First-principles data

[transition-state theory on rev-vdW-DF2//r²SCAN+rVV10] clean (100)-oriented TiN surface, reaction Mo(CO)6 → Mo(CO)5* + CO* at a full inhibitor layer of butylamine (bound by BuNH2 → C4H10N* + ½ H2; 5.6 per nm²), 1.78 nm² slab cell, gas phase at 10 Pa (remark: not checked against measurements; from a constrained structure, not a true saddle; its electronic state is in doubt; with estimated vibrations): base-10 logarithm of the unimolecular rate constant from the adsorbed state in s⁻¹ at 250 °C = -30.5
[transition-state theory on optB88-vdW//r²SCAN+rVV10] amorphous SiO₂ surface with an OH density of 4.1 nm⁻², reaction [C7H17NO2Si]H* + Ru(EtCp)2 → [C7H17NO2Si]Ru(EtCp)* + EtCpH (Ru(EtCp)2 = bis(ethylcyclopentadienyl)ruthenium) at a full inhibitor layer of (3-aminopropyl)triethoxysilane (bound by APTES + H* → SiC7H18NO2* + C2H6O; 1.4 per nm²), 1.45 nm² slab cell, gas phase at 10 Pa (remark: not checked against measurements; an unconfirmed saddle; one patch of a glass that a learned potential made; the slab has a lower form; with estimated vibrations): Arrhenius parameter Ea for the rate constant from the adsorbed state at 250 °C = 2.40 eV, log kb (base 10, backward reaction, s⁻¹) at 250 °C = 9.9, log10 of the reaction probability per impingement at T = 250 °C = -20.9
[r²SCAN+rVV10] amorphous HfO₂ surface with an OH density of 6.7 nm⁻², reaction O-H* + ZrCl4 → O-ZrCl3* + HCl at a full inhibitor layer of aniline (bound by aniline + OH* → C6H6N* + H2O; 4.2 per nm²), less one molecule per cell,, slab cell with a surface area of 1.19 nm² (remark: not checked against measurements; one patch of a glass that a learned potential made): TS energy relative to separated reactants = -0.46 eV, activation barrier relative to the adsorbed state = 1.24 eV, TS energy on the inhibited surface relative to that on the uninhibited surface, each at its best site = 1.22 eV, ΔE_rxn (separated reactants → adsorbed products) = -0.68 eV, ΔE_rxn (separated reactants → separated products) = -0.96 eV
[transition-state theory on rev-vdW-DF2//r²SCAN+rVV10] clean Cu(111) surface, reaction HfCl4 → HfCl3* + Cl* at a full inhibitor layer of diethyl disulfide (bound by Et2S2 → 2 C2H5S*; 2.7 per nm²), 1.48 nm² slab cell, gas phase at 10 Pa (remark: not checked against measurements; an unconfirmed saddle; the inhibitors move aside, over an unknown barrier; with estimated vibrations): base-10 logarithm of the unimolecular rate constant from the adsorbed state in s⁻¹ at 250 °C = 5.6
[rev-vdW-DF2//r²SCAN+rVV10] clean W(110) surface, reaction [C6H6N]* + HfCp2Cl2 → Cl* + [C6H6N]Hf(C5H5)2Cl* (HfCp2Cl2 = dichlorobis(cyclopentadienyl)hafnium) at a full inhibitor layer of aniline (bound by aniline → C6H6N* + ½ H2; 2.7 per nm²), slab cell with a surface area of 1.48 nm² (remark: not checked against measurements; an unconfirmed saddle): TS energy relative to separated reactants = 0.63 eV, activation barrier relative to the adsorbed state = 1.41 eV
[rev-vdW-DF2//r²SCAN+rVV10] clean Ru(0001) surface, bis(cyclopentadienyl)dimethylhafnium adsorbed on a full inhibitor layer of (dimethylamino)trimethylsilane (bound by SiMe3(NMe2) → SiC5H14N* + ½ H2; 1.9 per nm²), less one molecule per cell,, slab cell with a surface area of 1.57 nm² (remark: not checked against measurements; the inhibitors move aside, over an unknown barrier): E_ads of the molecule (negative = bound) = -1.14 eV